When a (111) film of Zr (about 10 Å thick, with Ti for the outermost Zr) is calculated with WC, the net spin moment is 0.50 μ_B/atom.

We ran GGA-PBE on a (100)-oriented surface of CaMnSi (P4/nmm) (5.8 Å slab) and found that its net spin moment is 0.70 μ_B/atom.